DFT results

Hf3Pt2NiAl3 in P-62m by HSE06 -> enthalpy of formation -1.02 eV per atom
BaSr3Se3Te in Immm by PBEsol -> calculated VBM–CBM gap 1.71 eV
Co3PdN in Pm-3m, neutral Pd monovacancy, cell size N_atoms = 40 by PBEsol+DMFT -> highest long-lived on-site d-electron moment in the paramagnetic (PM) phase 1.104 Bohr magnetons, largest instantaneous d-shell magnetic moment 1.714 Bohr magnetons
Zn2InAl3O8 in R-3m, neutral Al-on-Zn antisite, 28-atom cell, from the pure elements by MACE-MPA-0 (machine-learned potential) -> formation energy -2.35 eV
Mg3STe2 in Imm2 by HSE06 -> atomic volume 29.5 Å³/atom
Sc5ZrRu6 in C2/m, Y substituting for Sc (site 3 of 3), 1 of 10 replaced by PBEsol -> energy of substitution 0.70 eV
barium carbide in C2/c, (010) surface, 4.7 Å thick film by PET-OMat-S+D3(BJ) (machine-learned potential) -> surface formation energy 0.64 J/m²
Au3Sb2 in Ibam, (010) surface, 5.7 Å thick film by PET-OMAD-S (machine-learned potential) -> surface formation energy 0.53 J/m²
ordered Mg0.4Hg0.2Zn0.4Te in Imm2, (100) surface, 8.9 Å thick film by HSE06 -> calculated VBM–CBM gap 2.51 eV
RhPdBi4 in P4/mmm, (101) surface, 15.4 Å thick film by LDA -> density of states within about 0.2 eV of the Fermi energy 0.594 states/eV per atom
CsPb2F5 in I4/mmm by HSEsol -> calculated VBM–CBM gap 4.81 eV
CeY3Rh4P4 in C2 by HSE06 -> density of states within about 0.4 eV of the Fermi energy 0.411 states/eV per atom, energy relative to the composition-weighted average of YRhP and CeRhP in their I41md forms -1.413 meV per atom